crystal	system	method	remark	result
InGaZnO4 (R3m) with Si on 11.1% of the Zn sites (1.4×10²¹ cm⁻³)	crystal with Ga and Zn in separate layers, periodic array of neutral dopants, at the undoped r2SCAN lattice, no spin-orbit coupling	r²SCAN	not checked against measurements	shift of the valence band maximum on doping, referenced to the host atomic cores -0.147 eV; band-unfolding weight of the VBM state 63 %; atom-projected weight of Si at the valence band edge E_V 0.1 %; host-core-aligned shift of the conduction band minimum (CBM) with doping -0.125 eV; fraction of spectral weight preserved at the conduction band edge 98 %; Si character at the bottom of the conduction band 0.7 %
C-doped InAs (F-43m, 5.6×10²⁰ cm⁻³, 3.12% of In sites substituted)	periodically repeated neutral impurity, at the pure host's r2SCAN+rVV10 lattice constants, SOC not included	LAK on r²SCAN geometries	not checked against measurements; its carriers are neither clearly free nor bound	shift of the valence band maximum on doping, referenced to the host atomic cores -0.022 eV; band-unfolding weight of the VBM state 94 %; atom-projected weight of C at the valence band edge E_V 0.4 %
N-doped SiGe (F-43m, 3.7×10²⁰ cm⁻³, 1.56% of Ge sites substituted)	chemically ordered alloy, ordered neutral dopants, lattice constants fixed at pristine r2SCAN values, dopant site symmetry 3m, SOC neglected	r²SCAN	not checked against measurements	shift of the valence band maximum on doping, referenced to the host atomic cores -0.025 eV; band-unfolding weight of the VBM state 93 %; atom-projected weight of N at the valence band edge E_V 0.9 %; VBM spin splitting (minority − majority) -0.008 eV
GaAs (F-43m) with Sn on 3.12% of the Ga sites (6.9×10²⁰ cm⁻³)	periodic array of neutral dopants, at the undoped r2SCAN lattice, no spin-orbit coupling	TASK on r²SCAN geometries	not checked against measurements	shift of the valence band maximum on doping, referenced to the host atomic cores -0.037 eV; band-unfolding weight of the VBM state 100 %; atom-projected weight of Sn at the valence band edge E_V 0.8 %; host-core-aligned shift of the conduction band minimum (CBM) with doping -0.120 eV; fraction of spectral weight preserved at the conduction band edge 81 %; Sn character at the bottom of the conduction band 7.4 %